PET-OMat-S (machine-learned potential) gives a neutral vacancy on the Te sublattice (VTe) (next to 1 Pd and 2 Pt) in monoclinic PdPtTe2Se2 in Pm (24-atom cell, chemical potentials of the pure elements) a formation energy of 1.58 eV.